Calculated properties

Compound	Symmetry	System	Method	Average Mössbauer isomer shift (IS) referenced to ruthenium metal [mm/s]
Cr-Ru compound Cr₂Ru₅	C2/c	Mössbauer hyperfine parameters of 99Ru	DFT (r2SCAN)	0.07
Nb₂Ru₃Ge₂ (niobium ruthenium germanide)	R3m	Mössbauer hyperfine parameters of 99Ru	DFT (r2SCAN)	-0.32